First-principles data

Crystal	Space group	Case	Method	Remark	Result
yttrium iron boride YFeB	P4/nmm	-	PBEsol+DMFT	-	largest persistent d-electron local moment in the paramagnet 0.454 μ_B; largest instantaneous d-shell moment m_inst 1.765 μ_B; ratio of the quasiparticle effective mass to the band mass 1.334
YScAuAg	F-43m	neutral O interstitial, 32-atom cell, from the pure elements	HSE06	doubtful: it includes the strain energy of another functional's geometry	defect formation enthalpy ΔHf -3.62 eV
Ti-Ga-Al compound TiGaAl	I41/amd	-	PBEsol+DMFT	-	largest persistent d-electron local moment in the paramagnet 0.103 μ_B; largest instantaneous d-shell moment m_inst 1.643 μ_B; ratio of the quasiparticle effective mass to the band mass 1.139
tantalum niobium molybdenum selenide Ta2NbMoSe8	P-6m2	neutral Mo-on-Ta antisite defect, 36-atom cell, chemical potentials of the pure elements	PET-OMat-S (machine-learned potential)	doubtful: it includes the strain energy of another functional's geometry	defect formation enthalpy ΔHf 0.38 eV
Pt-Cu-Ga compound Pt4CuGa	C2/m	(100) slab, 11.0 Å thick layer	r2SCAN	-	E_surf 1.78 J m-2
ilmenite-type nickel titanium oxide	-	Bi substitutional on Ti, sublattice concentration 1/8	PBEsol	not the ground state	net spin magnetic moment per cell 15.02 μ_B; maximum site-projected spin moment 1.495 μ_B
indium gallium phosphide InGa3P4	P-4m2	-	HSE06	-	a 3.931 angstrom; unit-cell parameter c 11.21 angstrom
Fe4Pt3CuNi	Cm	-	r2SCAN	-	calculated band-gap energy 0.00 eV
scandium ruthenium telluride Sc6RuTe2	P31m	P substitutional on Te, sublattice concentration 1/6	r2SCAN	-	substitution energy -0.44 eV
manganese tin telluride MnSn4Te5	I4	(110) slab, 6.9 Å thick layer	r2SCAN	not the ground state	ionization potential (IP) 4.45 eV
Co-Pt-Al compound CoPt2Al4	R-3m	-	PET-OMat-S (machine-learned potential)	-	formation energy -0.89 eV per atom
lanthanum cobalt copper carbide La2CoCuC	P4/mmm	-	HSE06	-	electronic DOS in a window of about ±0.4 eV centered on the Fermi energy 0.423 states/eV per atom
HfPtS3Se	-	P substitutional on Se in a sheet, 25% P doping	HSE06	doubtful	CBM depth below vacuum 5.28 eV
Hg4S3Se	P3m1	neutral S-on-Se antisite defect (site 2 of 2), 48-atom cell, chemical potentials of the pure elements	r2SCAN	doubtful: it includes the strain energy of another functional's geometry	defect formation enthalpy ΔHf -0.04 eV
Ir-Zn-Ga compound IrZnGa	P-62m	(10-10) slab, 8.2 Å thick layer	r2SCAN	-	average nearest-neighbor distance 2.542 angstrom; slab thickness between the outermost nuclei 6.195 angstrom; minimum interatomic distance 2.477 angstrom
Pb6S4SeTe	Cm	-	HSE06	-	calculated largest energy gap near the Fermi level 1.351 eV; calculated gap between the highest occupied and lowest unoccupied levels 1.351 eV
S2Se2Y3	C2/m	-	MACE-MPA-0 (machine-learned potential)	-	formation energy -2.00 eV per atom
alpha-PbO2-type stannic oxide	-	Ru substitutional on Sn, sublattice concentration 1/8	r2SCAN	doubtful: differences from other cells or methods may come from unequal k-meshes, smearings or other settings	maximum site-projected spin moment 1.309 μ_B
Hf-Pd-Zn compound HfPd9Zn2	P4/mmm	-	HSE06	-	electronic DOS in a window of about ±0.4 eV centered on the Fermi energy 0.592 states/eV per atom
AsBaCaF(101)	P4/nmm	8.4 Å thick layer	HSE06	doubtful: the cells may differ in a second way, such as a distortion that only some of them made, so their differences needn't come from the stated change	E_surf 0.36 J m-2
Sc4Ge2O	I4/mmm	(100) surface, 4.1 Å film	MACE-MPA-0 (machine-learned potential)	-	E_surf 1.04 J m-2
AlAsCaO	P63mc	-	r²SCAN+D3(BJ)	-	formation energy -2.10 eV per atom
Ni3Ti-type Pd3Zr(10-11)	-	9.7 Å thick layer	EAM (force field)	-	E_surf 1.93 J m-2
Cr-Fe-Ni compound CrFe5Ni6	C2/m	-	BEEF-vdW	doubtful	electronic DOS in a window of about ±0.4 eV centered on the Fermi energy 0.887 states/eV per atom; spin polarisation in the vicinity of the Fermi level -33.86 %; maximum site-projected spin moment 2.556 μ_B
hafnium titanium carbide Hf5TiC6	P-3m1	neutral C monovacancy (site 2 of 3), 36-site supercell	PBEsol	-	electronic DOS in a window of about ±0.4 eV centered on the Fermi energy 0.183 states/eV per atom
RbKPt2O4	Amm2	(010) surface, 4.7 Å film	LDA	-	electronic DOS in a window of about ±0.2 eV centered on the Fermi energy 0.521 states/eV per atom
Co-Ni-Cu compound CoNi5Cu4	P4/mmm	-	r2SCAN	-	formation energy 0.05 eV per atom
Sr-Au-Zn-Sn compound SrAu2ZnSn	I-4m2	-	PET-OMAD-S (machine-learned potential)	-	elastic modulus C44 24.59 GPa; Poisson's ratio from the Hill-averaged bulk and shear moduli 0.391; aggregate compressional wave velocity VP 3.046 km s⁻¹; polycrystalline transverse sound velocity 1.289 km s⁻¹; elastic-constant Debye temperature TD 153.6 K
V-Au compound VAu8	I4/mmm	-	PBEsol	not the ground state	frequency of the lowest Γ-point optical mode (negative values denote imaginary frequencies) 58.51 cm⁻¹
Hf-Rh-Pd-Sn compound HfRhPdSn	F-43m	(110) slab, 6.9 Å thick layer	r2SCAN	-	electron work function 4.16 eV
cobalt nickel silicide CoNi4Si10	C2/m	-	r²SCAN+SOC	-	electronic DOS in a window of about ±0.4 eV centered on the Fermi energy 0.199 states/eV per atom
Zr-V-W compound Zr2V3W	R-3m	neutral Zr monovacancy, 24-site supercell	vdW-DF-C09	-	electronic DOS in a window of about ±0.4 eV centered on the Fermi energy 1.408 states/eV per atom